Simulation summary

crystal & space group & case & theory & unit cell dimension a [angstrom] & lattice constant c [angstrom] & average bond length at the dopant site (9 nearest neighbors) [angstrom] & change in cell volume per atom [%] \\
\hline
tetragonal U$_{2}$Rh$_{2}$In & P4/mbm, tetragonal & Pt on the Rh site, Pt doping level: 12.5% & PBEsol & 7.573 & 3.479 & 2.894 & 0.869 \\